{"compound": "Al4Co2TaTi", "space_group": "No. 25", "system": "neutral antisite Co on the Ta sublattice (Co_{Ta}), 32 atoms per supercell, pure elements as reference", "method": "MACE-MPA-0 (machine-learned potential)", "formation energy [eV]": -0.36}
{"compound": "CoW3B3", "space_group": "No. 63", "system": "neutral Co vacancy (V_{Co}), 42 atoms per supercell, pure elements as reference", "method": "r²SCAN", "formation energy [eV]": 1.40}
{"compound": "Sn4Ga2In5", "space_group": "No. 12", "system": "neutral Ga vacancy (V_{Ga}), 33 atoms per supercell, pure elements as reference", "method": "PBEsol", "formation energy [eV]": 0.12}
{"compound": "Pt6CrSb", "space_group": "No. 123", "system": "neutral Cr vacancy (V_{Cr}), 32 atoms per supercell, pure elements as reference", "method": "PBEsol", "formation energy [eV]": 1.08}